DFT results

crystal	symmetry	method	net moment [μB/atom]
Rb4CuO2Br2	Ibam	r2SCAN+rVV10	0.0